Calculated properties

Formula; Symmetry; System; Functional; Remark; ⁶⁹Ga quadrupolar coupling constant CQ [MHz]; Local spin population from Voronoi analysis [electrons]
wurtzite gallium nitride; P6₃mc, No. 186; complex of Mn on the Ga site and the Ga vacancy (Mn_{Ga}–V_{Ga}), charge +2, spin 5/2, about Cs symmetry, nucleus: Ga with 4 N at 1.93 to 1.95 Å, 5.17 Å from the atom with the most spin; PBEsol on HSE06 geometries; "a state with opposed spins is lower; the ground state is unsure; not a gapped ground state in this method"; 9.57; -0.001